Simulation summary

compound & space group & method & result \\
\hline
BaNi2Ga3 & Cmcm, #63 & r²SCAN & stiffness matrix element C11 140 GPa; stiffness matrix element C12 67.1 GPa; stiffness matrix element C13 44.9 GPa; stiffness matrix element C22 152 GPa; stiffness matrix element C23 67.0 GPa; stiffness matrix element C33 175 GPa \\
SrMg4Ir2 & P42/mnm & r²SCAN & maximum ρλ over the transport axes 21.0 ×10⁻¹⁶ Ω m² \\
BaMgSb2 & I4/mmm & r²SCAN+rVV10 & cell volume per atom 32.0 Å³/atom \\
antiperovskite Sc3InN & Pm-3m & r²SCAN & average Bader volume per Sc atom 11.9 Å^3; average Bader volume per In atom 37.9 Å^3; average Bader volume per N atom 14.9 Å^3 \\
C3H3CsN2O3S & P21/c, #14 & r²SCAN+rVV10 & conduction-band effective mass 3.50 m_0 \\
Pt2Au2Zn3 & C2/m, #12 & r²SCAN & enthalpy of formation -0.34 eV atom⁻¹ \\
C8H15F6N2P & P21/m, #11 & r²SCAN+rVV10 shifted to the HSE06 gap & n(0) 1.53; ε∞ 2.33; index of refraction at 589 nm 1.54; long-wavelength birefringence 0.127; Δn(589 nm) 0.137; Abbe no. 56 \\
MnNi3Al2 & P-3m1 & r²SCAN & absolute value of the nuclear quadrupole coupling constant of aluminum 1.42 MHz; highest nuclear quadrupole resonance frequency of aluminum 0.427 MHz \\